- intermetallic WCo₈(001) surface in I4/mmm, 3.5-Å-thick slab: r²SCAN near-Fermi-level density of states (DOS, window half-width ≈ 0.2 eV) 0.770 states/eV per atom, spin polarization near the Fermi level -27.83 %, largest atomic spin magnetic moment 1.758 μB
- W₃GaAl₃Ge₂ (tungsten gallium aluminum germanide) in C2, (001) facet, 6.7-Å-thick slab: r2SCAN+SOC near-Fermi-level density of states (DOS, window half-width ≈ 0.2 eV) 0.550 states/eV per atom
- intermetallic VRh₃ in P6₃/mmc: r²SCAN near-Fermi-level density of states (DOS, window half-width ≈ 0.2 eV) 0.614 states/eV per atom
- intermetallic YbAu₃ in Pmmn: r²SCAN (remark: doubtful) near-Fermi-level density of states (DOS, window half-width ≈ 0.2 eV) 0.275 states/eV per atom
- Mn2FeCo in I-4m2, (100) surface, 6.9 Å film: GGA-PBEsol (remark: doubtful) near-Fermi-level density of states (DOS, window half-width ≈ 0.2 eV) 1.469 states/eV per atom, spin polarization near the Fermi level -13.43 %, largest atomic spin magnetic moment 3.254 μB
- CoPt in P4/nmm, (001) surface, 21.7 Å film: r²SCAN near-Fermi-level density of states (DOS, window half-width ≈ 0.2 eV) 0.868 states/eV per atom, spin polarization near the Fermi level -63.70 %, largest atomic spin magnetic moment 2.132 μB
- SrPdAgAs₂ (strontium palladium silver arsenide) in P4/nmm, (100) facet, 8.8-Å-thick slab: GGA-PBEsol near-Fermi-level density of states (DOS, window half-width ≈ 0.2 eV) 0.372 states/eV per atom
- Y2Co2Ga in Cmmm: GGA-PBEsol near-Fermi-level density of states (DOS, window half-width ≈ 0.2 eV) 0.990 states/eV per atom, spin polarization near the Fermi level -5.29 %, shear modulus (VRH average) 40.34 GPa, polycrystalline Young's modulus (Hill) 105.3 GPa, largest atomic spin magnetic moment 0.320 μB, Hill-averaged Poisson ratio 0.305